formula  symmetry  case  theory  remark  result
beta-Si3N4 (0001) with 6.0 OH and 6.0 NH groups per nm²  -  Mo(C6H6)2 adsorbed, slab cell with a surface area of 1.50 nm²  r2SCAN+rVV10  the slab has a lower form  shortest molybdenum–hydrogen distance, from the molecule to the surface 2.67 angstrom; q_Bader of the adsorbed molecule 0.08 e
bare (100) face of TiN  -  N atom (in C2H6N; bonded to 2 C, and to Ti of the surface) of reacted Sn(NMe2)4 (split into C6H18N3Sn (on Ti) and C2H6N (on Ti)), adsorption density 0.86 nm⁻²  PBEsol ΔSCF on r2SCAN+rVV10 geometries  its lab check passed, but had no case like this; other products may be lower  N 1s XPS peak position on a Fermi-referenced binding-energy scale calibrated with one measured line 397.89 eV; N 1s chemical shift referenced to the substrate's own N 1s line 0.45 eV
amorphous InGaZnO4 (cooled at 270 K/ps)  -  O atom (bonded to 2 In and 1 Ga; 3.56 Å from the defect) at interstitial H (charge -1; as a hydroxyl; nearest metals Zn at 2.6 Å, In at 2.6 Å, In at 2.7 Å, Ga at 3.0 Å and In at 3.4 Å)  r2SCAN  such values missed their lab check; a learned potential made the glass; metals trap two of the electrons, and in HSE06 such forms are almost never as stable as charge +1  ¹⁷O quadrupolar coupling constant C_Q 5.58 MHz; EFG asymmetry parameter η 0.39
ion-pair dissociation of gaseous ScF into Sc⁺ and F⁻ by electron impact  -  -  r2SCAN-D4//ωB97X-D3(BJ)  not checked against measurements; an electronic state is unsure  thermodynamic threshold energy at 0 K 9.37 eV
anatase polymorph of TiO2  -  (100) epilayer, biaxial strain 0%, SG I41/amd, parent anatase axes  PBEsol on r2SCAN+rVV10 geometries  not checked against measurements  ⟨Z*aa⟩ of Ti 6.56 e; average Born effective charge of Ti along the b axis 6.56 e; mean Born effective charge Z*cc of Ti 5.73 e; ⟨Z*aa⟩ of O -3.28 e; average Born effective charge of O along the b axis -3.28 e; mean Born effective charge Z*cc of O -2.87 e
amorphous multicomponent oxide with In, Ga and Zn cations in a mole ratio of 4:1:1  -  In atom (bonded to 5 O at 2.05 to 2.47 Å), sample 3, generated by quenching, no defect introduced  HSE06 on r2SCAN geometries  such values missed their lab check, which had only other elements; a learned potential made the glass  QCC C_Q for In-115 -266 MHz
single silicon solute atom on a substitutional site 3.0 Å below the (100) surface of molybdenum  -  -  r2SCAN+rVV10 on rescaled rev-vdW-DF2 geometries  the same calculation in rev-vdW-DF2 missed its lab check on pure metals  substitution energy of Si for Mo relative to bulk Si and bulk Mo -0.61 eV; energy of the impurity at this site relative to the same kind of site 4.6 Å deep (negative means more stable here) -0.50 eV
amorphous HfO2 with 6.7 F per nm²  -  full inhibitor layer of butanethiol (bound by BuSH + F* → C4H9S* + HF), 1.19 nm² cell, 4.2 molecules per nm²  HSE06-D3(BJ)//r2SCAN+rVV10  r2SCAN+rVV10 missed its lab check on layers' densities and losses; one patch of a glass that a learned potential made; sensitive to the site; the full layer is unfavourable at 200 °C and 100 Pa; the slab has a lower form; this layer may not form  mean reaction energy per molecule 0.07 eV; reaction energy of re-inserting the least stable molecule into the layer 0.46 eV
clean Co(0001)  -  Cl atom (bonded to 3 Co of the surface; one of 2 alike) of reacted MoOCl4 (split into Cl2MoO (on Co) and 2 × Cl (on Co)), adsorption density 1.19 nm⁻²  r2SCAN+rVV10  other products may be lower  shortest adsorbate–surface Cl–Co distance 2.32 angstrom; largest Cl(adsorbate)–Co(surface) bond distance 2.35 angstrom; vertical offset Δz from the highest non-H atom of the pre-adsorption surface 1.9 angstrom
alpha-Al2O3  -  N substituting for O (N_O), charge 0, spin 1/2, about C2 symmetry, nucleus: Al with 5 O at 1.86 to 2.00 Å and 1 N at 1.89 Å, 1.89 Å from the atom with the most spin, mean of 2 alike  PBEsol on HSE06 geometries  -  quadrupole coupling constant CQ(²⁷Al) -5.90 MHz; Voronoi atomic spin population ρ 0.003 electrons
the reaction CH3CH2CH2* → CH3CH2CH* + H* on Ir(111)  -  -  harmonic transition-state theory on RPBE//rev-vdW-DF2  -  log10 of the forward rate constant in s⁻¹ at 200 °C 10.5; log10 of the forward rate constant in s⁻¹ at 300 °C 11.0; log10 of the forward rate constant in s⁻¹ at 400 °C 11.3; log10 kb (s⁻¹ per site, unit coverages) at 300 °C 9.0
a-SiO2 with a surface OH coverage of 4.1 per nm²  -  Mo(CO)6 adsorbed on a full inhibitor layer of trimethoxy(propyl)silane (bound by Si(nPr)(OMe)3 + H* → SiC5H13O2* + CH4O; 2.8 per nm²), 1.45 nm² supercell, gas pressure 10 Pa  transition-state theory on ωB97M-V//r2SCAN+rVV10  not checked against measurements; one patch of a glass that a learned potential made; the slab has a lower form; with estimated vibrations  log10(θ) at adsorption-desorption equilibrium for the intact molecule, 250 °C, reactions ignored -8.7
a free-standing (-111) film of 4 cation layers cut from monoclinic (P21/c) ZrO2  -  bare  r2SCAN+rVV10  not checked against measurements  surface energy σ (mean of both faces) 1.4 J/m2; excess energy over the monoclinic bulk crystal (space group P21/c) 471.0 meV per cation; abs. face-to-face vacuum-level offset 0.00 eV
amorphous multicomponent oxide with In, Ga and Zn cations in a mole ratio of 2:1:2  -  Zn atom (bonded to 5 O; 3.02 Å from the defect) at interstitial H (charge -1; as a hydroxyl; nearest metals Zn at 2.4 Å, Ga at 2.5 Å, Ga at 2.6 Å, In at 2.8 Å and Ga at 2.8 Å)  HSE06 on r2SCAN geometries  such values missed their lab check; a learned potential made the glass; the structure isn't a minimum in HSE06; it may ionize in a larger cell; metals trap two of the electrons, and in HSE06 such forms are almost never as stable as charge +1; includes a lasting rearrangement of the glass  electric quadrupole interaction constant C_Q(⁶⁷Zn) -18.1 MHz
P42/nmc-phase HfO2 whose cation sites are 6.25% Y and whose O sites are 1.56% vacant, the vacancies compensating the dopant  -  εxx = εyy = -3% referred to the polar phase's (001) plane, this phase's own lowest-energy orientation, one SQS realization, Hf30Y2O63  r2SCAN  not checked against measurements  one third of the trace of the optical dielectric tensor 4.69
CH3NCH2* on Si-terminated IrSi(011) (setting with b < a < c)  -  -  RPBE//rev-vdW-DF2  the same calculation in rev-vdW-DF2 missed its lab check  E_ads (negative if bound) -0.85 eV; ΔEf (vs. CH4(g), NH3(g), H2(g)) 2.47 eV
NH3 adsorbed on Al-terminated Al3Ta(110)  -  -  optB88-vdW//rev-vdW-DF2  the same calculation in rev-vdW-DF2 missed its lab check on binding energies  harmonic free energy of adsorption at 10 Pa and 200 °C 0.22 eV; harmonic free energy of adsorption at 10 Pa and 300 °C 0.43 eV; harmonic free energy of adsorption at 10 Pa and 400 °C 0.64 eV
amorphous In-Ga-Zn oxide (In:Ga:Zn = 5:1:6)  -  O atom (bonded to 2 In, 1 Ga and 1 Zn; 2.85 Å from the defect) at an O vacancy holding two H (charge +2; as one H on metal and a hydroxyl; the missing O was bonded to 3 In; nearest metals In at 2.0 Å, In at 2.3 Å, In at 2.6 Å, In at 2.9 Å and In at 3.3 Å)  LAK on r2SCAN geometries  such values missed their lab check; a learned potential made the glass  ¹⁷O quadrupolar coupling constant C_Q -2.69 MHz
thermal ALD of Ru on Ru(0001) from Ru(CH2CHCHCH2)(PhEt), then HCHO  -  doses: 10 Pa for 2 s then 100 Pa for 10 s, with 5 s purges, PhEt: ethylbenzene  a mean-field microkinetic model on rev-vdW-DF2 (worse than guessing on published processes)  this model missed its lab check; the precursor already loosens a ligand as it lands; the model has no sink for the precursor's carbon, so any that stays limits growth; no growth of Ru, with solid C favoured; that may be false, as this functional puts deposition too far uphill; may be a numerical spike  net Ru gain per ALD cycle at a substrate temperature of 300 °C 0.00 atoms/nm²
AlN glass  -  one Kr atom, at one supercell's bottleneck, with a closest Kr–Al contact of 2.46 Å and its centre 0.98 Å from the nearest atom of the empty host  rev-vdW-DF2 on r2SCAN+rVV10 geometries  not checked against measurements; a learned potential made the glass; bonds of the glass change; a lower path may be missing  gas permeation barrier, taken as the maximum insertion energy along the easiest path through the glass with respect to the free gas 9.21 eV; overall diffusion barrier along the optimal minimum-energy path (MEP) through the glass, referenced to the lowest-energy site 5.24 eV
bare (110) face of GaAs  -  In atom (in C2H6In; bonded to 2 C, and to As of the surface) of reacted InMe3 (split into C2H6In (on As) and CH3 (on Ga)), adsorption density 0.74 nm⁻²  PBEsol ΔSCF on r2SCAN+rVV10 geometries  not checked against measurements; other products may be lower  In 3d5/2 BE shift (ref. In with 3 C neighbors in InMe3 gas) -0.91 eV
Ru in place of one Ti atom in the top plane of the Ti(0001) surface  -  -  rev-vdW-DF2  magnetic, but relaxed without spin  h_Ru above the clean-surface top atomic plane -0.41 angstrom; Ru offset from the lattice site 0.70 angstrom; Ru–Ti nearest-neighbour distance 2.45 angstrom; q_Bader(Ru) -1.83 e; maximal displacement magnitude among host atoms 0.24 angstrom
substitutional C on the O site in the W(001)/orthorhombic Hf0.5Zr0.5O2/W(001) stack  -  interface 1, electrode-side interfacial plane, coordination 2 Hf + 1 W, 7.5×10^13 cm^-2  HSE06  one site in one model; the defect moves or rebonds away from this site; not checked against measurements  ΔEf at the electrode Fermi energy (reference states: graphite, O2 molecule) 3.67 eV
gas-phase reaction H2O + cyclo[CH2SiH2CH2SiH2] → CH3SiH2CH2SiH2OH  -  second reactant: a molecular model of a carbosilane ring of two Si; surface modeled: a low-k organosilicate  ωB97X-D3(BJ)  -  entropy of reaction at 298 K and 1 bar -115.2 J/(mol K); zero-point vibrational energy contribution to the heat of reaction 10.5 kJ mol⁻¹
amorphous multicomponent oxide with In, Ga and Zn cations in a mole ratio of 1:3:6  -  O atom (neighbours Ga at 1.82 Å (which has 4 O), Ga at 1.86 Å (3 O), Zn at 1.99 Å (4 O); 2.97 Å from the defect) at an O vacancy holding one H (charge 0; as H on metal; the missing O was bonded to 1 In, 2 Ga and 1 Zn; nearest metals Ga at 1.7 Å, Ga at 1.9 Å, Zn at 1.9 Å, In at 2.6 Å and Ga at 3.2 Å)  r2SCAN  not checked against measurements; a learned potential made the glass; this form is never the stable one in HSE06  isotropic component of the ¹⁷O hyperfine tensor -46.6 MHz; ¹⁷O HFC tensor principal value of least magnitude -31.7 MHz; intermediate-magnitude principal value of the ¹⁷O hyperfine tensor -32.0 MHz; ¹⁷O hyperfine coupling Azz (largest-magnitude principal value) -76.1 MHz
gas-phase bond fission N2H2 → 2 NH  -  parent molecule: diazene  B2GP-PLYP-D3(BJ)//ωB97X-D3(BJ)  not checked against measurements  bond dissociation energy D_0 5.04 eV
amorphous indium-gallium oxide (1:2 In:Ga)  -  Ga atom (bonded to 4 O; 3.26 Å from the defect) at an O vacancy holding one H (charge -1; as H on metal; the missing O was bonded to 4 In; nearest metals In at 2.0 Å, In at 2.1 Å, In at 2.2 Å, In at 2.8 Å and Ga at 3.3 Å)  HSE06 on r2SCAN geometries  such values missed their lab check; a learned potential made the glass; metals trap two of the electrons, and in HSE06 such forms are almost never as stable as charge +1  ⁷¹Ga C_Q 7.7 MHz
gaseous CH3NCCHC(CH3)NCH3  -  -  ωB97M-V//ωB97X-D3(BJ)  not checked against measurements  electron affinity E(optimized neutral) − E(optimized anion) 0.06 eV
gas-phase reaction CH3CH2CHCH2 → CH3CHCHCH2 + H  -  -  r2SCAN+rVV10//PBE0-D3(BJ)  not checked against measurements  molar enthalpy of reaction at 298 K 321.5 kJ mol⁻¹
RhSi  Pnma, orthorhombic  Rh–Si vacancy pair  r2SCAN  not checked against measurements; a lower path may exist  saddle-point volume minus initial-state volume for a jump along c 0.7 Å^3; harmonic TST attempt frequency (Vineyard) for hops along c 93 THz; modulus of the saddle-point imaginary phonon frequency for c-axis migration 2.1 THz
As substituting for Si at the coincidence interface of tetragonal WSi2(110) with Ta-terminated WC-type TaN(0001)  -  substituting on the most compressed Si site, one solute atom per 0.71 nm², matched at 4:9 surface cells, rotated by 0.2°, TaN strained by 3.1% and 2.3%  r2SCAN  not checked against measurements; an idealized interface, with no sites tried inside the TaN  segregation energy from substitutional solution in the WSi2 bulk (negative when the solute is bound) -0.04 eV
gaseous Al(SH)  -  name: (sulfanyl)aluminium  ωB97X-D3(BJ)  -  E_ZPE 0.228 eV